N12-SX gives orthorhombic InAlAsSb(110) [Pmn2_1, No. 31] (film thickness 3.7 Å) a calculated E_gap of 2.30 eV.

hybrid DFT (HSE06) predicts that hexagonal Sc3Pd2Ga4 [P-6, No. 174] has an atomic volume of 17.4 Å³ per atom.

DFT (PBEsol) gives a Pb-for-Sn substitution in orthorhombic Mg2SnGeN4 [Pmn2_1, No. 31] (on 1 of 4 sublattice sites) a substitution energy of 1.87 eV.

AM05 gives MoWTl2O8 [Immm] a formation enthalpy of -1.40 eV per atom.

r2SCAN+rVV10 predicts that the (100) surface of LaZnNiGe2 [I-4m2] (6.2 Å film) has a workfunction of 4.05 eV.

hybrid DFT (HSE06) gives a Br-for-Cl substitution (site 2 of 2) in rhombohedral Na2CaPbCl6 [R3, No. 146] (on 1 of 18 sublattice sites) a unit-cell edge length a of 7.147 Å, a unit-cell parameter c of 19.18 Å, an average nearest-neighbor distance at the 4-coordinate dopant site of 2.960 Å and a ΔV/V (per-atom volumes) of 0.924 %.

PET-OMAD-S (machine-learned potential) predicts that a neutral Ba interstitial in cubic BaPtGa [P2_13, No. 198] (relative to the pure elements, supercell of 24 atoms) has an E_form of 2.24 eV.

DFT (PBEsol) predicts that tetragonal Pd12GaSb3 [P4/mmm, No. 123] has an average DOS within approximately ±0.4 eV of the Fermi level of 0.472 states/eV per atom.

DFT (PBEsol) gives the (010) surface of Sr3ZnIn [Cmcm] (10.8 Å film) a surface energy of 0.34 J/m^2.

DFT (r2SCAN) predicts that a Cd-for-Tl substitution (6-fold site) in monoclinic Tl2MoO4 [C2, No. 5] (on 1 of 8 sublattice sites) has an average nearest-neighbor distance at the 6-coordinate dopant site of 2.644 Å and a ΔV/V (per-atom volumes) of 1.028 %.

hybrid DFT (HSE06) gives a Pd-for-Ni substitution (site 1 of 2) in triclinic Zr2Ni2P3 [P-1, No. 2] (on 1 of 8 sublattice sites) an average DOS within approximately ±0.4 eV of the Fermi level of 0.293 states/eV per atom.

r2SCAN+D3(BJ) gives neutral Mg on the Sn site in rhombohedral Mg4Ag3Sn [R-3m, No. 166] (32-site supercell) an average DOS within approximately ±0.4 eV of the Fermi level of 0.267 states/eV per atom.

hybrid DFT (HSE06) gives cubic LaCu7O12 [Im-3, No. 204] an average DOS within approximately ±0.4 eV of the Fermi level of 0.245 states/eV per atom.

HSE06+D3(BJ) predicts that monoclinic Hf2ZrTiTe8 [C2/m, No. 12] (remark: doubtful: it includes the strain energy of another functional's geometry) has a formation enthalpy of -0.93 eV per atom.

hybrid DFT (HSE06) predicts that a neutral vacancy on the Zn sublattice (site 1 of 2) in hexagonal Sr4Pd5Zn3 [P-6m2, No. 187] (relative to the pure elements, supercell of 36 atoms) (remark: doubtful: it includes the strain energy of another functional's geometry) has an E_form of 0.90 eV.

optPBE-vdW predicts that tetragonal YNi2Zn4(001) [P4_2/mnm, No. 136] (film thickness 6.0 Å) (remark: doubtful: it includes the strain energy of another functional's geometry) has a surface energy of 1.36 J/m^2.